First-principles data

According to r²SCAN+rVV10, the (110) face of Ga2GeS (space group I-42d, #122) has an electron affinity (semilocal DFT) of 3.97 eV and a semi-local DFT ionization potential (IP) of 5.22 eV.

At the r2SCAN meta-GGA level, the (11-20) face of YAlO3 (yttrium orthoaluminate) (space group P63cm, #185) shows an electron affinity (semilocal DFT) of 1.41 eV and a semi-local DFT ionization potential (IP) of 6.11 eV.

At the r²SCAN+rVV10 level, the (102) surface of Ba2AsF (space group I-42d) (remark: about 0.6 eV less on a face of like energy) shows an electron affinity (semilocal DFT) of 1.45 eV and a semi-local DFT ionization potential (IP) of 2.42 eV.

According to r2SCAN meta-GGA, the (011) face of YNaP2S6 (space group P-1, #2) has an electron affinity (semilocal DFT) of 3.15 eV and a semi-local DFT ionization potential (IP) of 6.07 eV.

At the r²SCAN+rVV10 level, the (001) surface of Cs2Cu2TiGeO6 (space group Cm) (remark: a learned potential puts a cut that couldn't be used 0.14 J/m² lower) shows an electron affinity (semilocal DFT) of 2.15 eV and a semi-local DFT ionization potential (IP) of 4.53 eV.

According to r²SCAN+rVV10, the (010) face of silver zinc gallium sulfide (AgZnGaS3) (space group Cm, #8) has an electron affinity (semilocal DFT) of 4.39 eV and a semi-local DFT ionization potential (IP) of 5.67 eV.

At the r²SCAN+rVV10 level, the (001) surface of GaGeH3CO3 (space group P-1) shows an electron affinity (semilocal DFT) of 2.41 eV and a semi-local DFT ionization potential (IP) of 6.58 eV.

At the r²SCAN+rVV10 level, the (0001) face of Dy3CdO2B2H8Br4F (space group P3, #143) (remark: 4f levels left out) shows an electron affinity (semilocal DFT) of 3.59 eV and a semi-local DFT ionization potential (IP) of 7.77 eV.

At the r²SCAN+rVV10 level, the (100) face of Mg3K4Rb2Si3Te6Se6 (space group P-421m, #113) shows an electron affinity (semilocal DFT) of 3.76 eV and a semi-local DFT ionization potential (IP) of 5.57 eV.

According to r²SCAN+rVV10, the (211) surface of Y2Zr2O7 (space group Fd-3m) (remark: a learned potential puts a cut that couldn't be used 0.28 J/m² lower) has an electron affinity (semilocal DFT) of 1.84 eV and a semi-local DFT ionization potential (IP) of 5.18 eV.

At the r²SCAN+rVV10 level, the (001) face of Ba3SrO8 (space group C2/m, #12) (remark: the crystal distorts in a learned potential) shows an electron affinity (semilocal DFT) of 1.99 eV and a semi-local DFT ionization potential (IP) of 4.75 eV.

At the r²SCAN+rVV10 level, the (211) surface of Tm2Pt2O7 (space group Fd-3m) (remark: a learned potential puts a cut that couldn't be used 0.56 J/m² lower; 4f levels left out) shows an electron affinity (semilocal DFT) of 3.48 eV and a semi-local DFT ionization potential (IP) of 5.46 eV.

According to r²SCAN+rVV10, the (010) face of radium titanium nitride (RaTiN2) (space group Cmce, #64) (remark: the crystal distorts in a learned potential) has an electron affinity (semilocal DFT) of -0.14 eV and a semi-local DFT ionization potential (IP) of 1.75 eV.

According to r²SCAN+rVV10, the (110) face of Cd4TeSe3 (space group P-43m, #215) has an electron affinity (semilocal DFT) of 4.82 eV and a semi-local DFT ionization potential (IP) of 5.81 eV.

According to r²SCAN+rVV10, the (001) face of AlSr3O4F (space group P4/nmm, #129) has an electron affinity (semilocal DFT) of 0.05 eV and a semi-local DFT ionization potential (IP) of 3.49 eV.

At the r²SCAN+rVV10 level, the (001) surface of Cd3(SH)S2Cl (space group Pm) (remark: from the mean of two unlike faces) shows an electron affinity (semilocal DFT) of 4.72 eV and a semi-local DFT ionization potential (IP) of 6.79 eV.

At the r²SCAN+rVV10 level, the (100) face of barium hafnium nitride (BaHfN2) (space group P21/c, #14) shows an electron affinity (semilocal DFT) of -0.05 eV and a semi-local DFT ionization potential (IP) of 1.89 eV.

According to r²SCAN+rVV10, the (112) face of SnCdLiNaS4 (space group P2/m, #10) has an electron affinity (semilocal DFT) of 4.75 eV and a semi-local DFT ionization potential (IP) of 5.52 eV.

At the r²SCAN+rVV10 level, the (010) face of magnesium zinc telluride (Mg3ZnTe4) (space group Pmn21, #31) shows an electron affinity (semilocal DFT) of 3.33 eV and a semi-local DFT ionization potential (IP) of 6.05 eV.

According to r²SCAN+rVV10, the (010) face of In4ZnCdLi4Se4S6 (space group Pmc21, #26) has an electron affinity (semilocal DFT) of 4.23 eV and a semi-local DFT ionization potential (IP) of 5.77 eV.

According to r²SCAN+rVV10, the (001) face of TcZnO3F3 (space group P21, #4) (remark: about 0.9 eV more on a face of like energy) has an electron affinity (semilocal DFT) of 6.18 eV and a semi-local DFT ionization potential (IP) of 8.85 eV.

At the r²SCAN+rVV10 level, the (001) face of Al2Ga2Zn15HgS16Cl12 (space group P-4, #81) shows an electron affinity (semilocal DFT) of 4.79 eV and a semi-local DFT ionization potential (IP) of 7.22 eV.

At the r²SCAN+rVV10 level, the (101) face of orthorhombic MgB12C2 (remark: about 0.6 eV less on a face of like energy) shows an electron affinity (semilocal DFT) of 3.54 eV and a semi-local DFT ionization potential (IP) of 5.92 eV.

At the r²SCAN+rVV10 level, the (100) face of cubic strontium zirconate (space group Pm-3m, #221) (remark: about 1.3 eV more on a face of like energy; the crystal distorts in a learned potential) shows an electron affinity (semilocal DFT) of 1.00 eV and a semi-local DFT ionization potential (IP) of 4.91 eV.

At the r²SCAN+rVV10 level, the (001) face of scandium aluminum nitride (ScAl7N8) (space group Cm, #8) (remark: from the mean of two faces 1.8 eV apart; about 0.4 eV more on a face of like energy) shows an electron affinity (semilocal DFT) of 0.96 eV and a semi-local DFT ionization potential (IP) of 5.59 eV.

According to r²SCAN+rVV10, the (100) surface of Ge9Se16F4 (space group I-4) has an electron affinity (semilocal DFT) of 4.36 eV and a semi-local DFT ionization potential (IP) of 6.35 eV.

At the r²SCAN+rVV10 level, the (001) face of Ga2Ag2SeS3 (space group C2, #5) (remark: from the mean of two faces 0.4 eV apart) shows an electron affinity (semilocal DFT) of 4.47 eV and a semi-local DFT ionization potential (IP) of 5.86 eV.

At the r²SCAN+rVV10 level, the (100) face of tungsten molybdenum sulfide (WMoS4) (space group Pc, #7) shows an electron affinity (semilocal DFT) of 4.32 eV and a semi-local DFT ionization potential (IP) of 5.35 eV.

At the r2SCAN meta-GGA level, the (11-26) surface of paraelectric LiNbO3 (space group R-3c) (remark: a learned potential puts a cut that couldn't be used 0.10 J/m² lower; the crystal distorts in a learned potential) shows an electron affinity (semilocal DFT) of 4.49 eV and a semi-local DFT ionization potential (IP) of 7.47 eV. Experimentally, LiNbO3 (R3c) has an electron affinity of 1.5 eV.

According to r2SCAN meta-GGA, the (010) face of scandium gallium oxide (ScGaO3) (space group Pna21, #33) (remark: a learned potential puts a cut that couldn't be used 0.30 J/m² lower) has an electron affinity (semilocal DFT) of 3.69 eV and a semi-local DFT ionization potential (IP) of 7.97 eV.

At the r²SCAN+rVV10 level, the (100) surface of CuNbF8 (space group P21/c) shows an electron affinity (semilocal DFT) of 8.37 eV and a semi-local DFT ionization potential (IP) of 10.27 eV.

According to r²SCAN+rVV10, the (211) surface of TlCl (space group Pm-3m) (remark: about 0.9 eV less on a face of like energy; the crystal distorts in a learned potential) has an electron affinity (semilocal DFT) of 3.46 eV and a semi-local DFT ionization potential (IP) of 5.82 eV.